Calculated properties

| Formula | Symmetry | Case | Functional | Remark | Result |
|---|---|---|---|---|---|
| nitrogen substituting for oxygen in amorphous InGaZnO$_{4}$ generated with a cooling rate of 270 K/ps | - | on O site, pre-defect bond distances 1.89 Å to Ga and 2.04/2.04/2.10 Å to Zn, E$_{C}$ − E$_{F}$ = 0, w.r.t. ½N$_{2}$ and ½O$_{2}$ | r²SCAN | a learned potential made the glass; not checked against measurements, and a related check on crystals missed; one site in one model; may include the glass's own relaxation | formation energy in charge state +1 5.16 eV; formation energy in charge state -1 4.29 eV |
| non-polar orthorhombic (Pbcn) HfO2 with Al on 6.25% of the cation sites and compensating vacancies on 1.56% of the O sites, with the dopants filling adjacent cation planes in turn, normal to the polar phase's b axis | - | unstrained Hf$_{30}$Al$_{2}$O$_{63}$ supercell | PBEsol | not checked against measurements | shortest pseudocubic lattice parameter 4.898 Å; intermediate-length cell edge in the pseudocubic setting 5.166 Å; longest pseudocubic lattice parameter 5.656 Å |
| calcium fluoride | Fm$\bar{3}$m | brittle cleavage parallel to the (211) crystallographic plane, CaF2-type, interlayer spacing of 1.11 Å at the cleavage plane, mixed Ca–F termination on both faces | PBEsol on rescaled r2SCAN geometries | not checked against measurements; may depend on the slab's thickness | relaxed cleavage energy (sum over both faces, 1×1 cell) 1.241 J m⁻² |
| hydroxylated ($\bar{1}$11) surface of monoclinic ZrO$_{2}$, with 4.5 bridging OH groups per nm² | - | reaction Ru(tmm)(CO)3 → Ru(tmm)(CO)2* + CO (Ru(tmm)(CO)3 = tricarbonyl(trimethylenemethane)ruthenium) at a full inhibitor layer of butanethiol (bound by BuSH + OH* → C4H9S* + H2O; 3.0 per nm²), in-plane cell area 1.33 nm² | HSE06-D3(BJ)//r2SCAN+rVV10 | not checked against measurements; a spectator ligand has slipped on or left its metal; the separated products may be too high | reaction energy from the separated reactants to the separated products 1.27 eV |
| bare C54-phase TiSi$_{2}$(001) | - | surface Ti atom (bonded to 8 Si, and to Co of the adsorbate; level with the adsorbate-free surface's top heavy atom) beside reacted CoCp(CO)2 (split into C5H5Co (on Si and Ti), CO (on Ti) and CO (on Si and Ti)), surface coverage 0.64 nm⁻² | PBEsol ΔSCF on r2SCAN+rVV10 geometries | its lab check passed, but had no case like this; the thin slab distorts; the surface is metastable, as it has a lower form; other products may be lower | ΔBE(Ti 2p3/2) vs. the substrate peak 0.60 eV |
| O vacancy with added H near the interface of HfO2/SiO2 on Si0.75Ge0.25(001) strained to Si | - | at a depth of 0.1 Å in a-SiO$_{2}$ from interface 1, its boundary with the upper Si$_{0.75}$Ge$_{0.25}$(001) surface | r²SCAN | one site in one model; not checked against measurements | E$_{pass}$ (vs. H$_{2}$ molecules, E$_{F}$ at Si$_{0.75}$Ge$_{0.25}$ midgap, exothermic if negative) 0.74 eV |
| AlN(10$\bar{1}$0) with one NH$_{2}$ on each surface Al atom and one H on each surface N atom | - | Al atom (in C4H10Al; bonded to 2 C, and to 2 N of the surface) of the adsorbed product of the step N-H* + AlEt3 → N-AlEt2* + C2H6, surface coverage 1.08 nm⁻² | PBEsol ΔSCF on r2SCAN+rVV10 geometries | its lab check passed, but had no case like this; its calibration, in a metal, may not carry over; the product may have lower forms | Al 2p3/2 core ionization energy (relative to the vacuum level of the surface with no adsorbate, calibrated using one experimental peak) 76.92 eV |
| BN | F-43m, no. 216 | Zn substitutional on B, lowest-energy structure taken separately for each charge | HSE06 | not checked against measurements | hydrostatic strain-induced shift in formation energy for charge state q = 0 at ΔV/V = -1.5% 366 meV; hydrostatic strain-induced shift in formation energy for charge state q = 0 at ΔV/V = +1.5% -357 meV; formation energy shift for q = 0 under -2% in-plane biaxial strain on (001), energetically preferred orientation 683 meV; formation energy shift for q = 0 under +2% in-plane biaxial strain on (001), energetically preferred orientation -824 meV; change in defect formation energy at -1% strain under uniaxial stress along [110] for charge state 0, most favorable orientation 145 meV; change in defect formation energy at +1% strain under uniaxial stress along [110] for charge state 0, most favorable orientation -217 meV |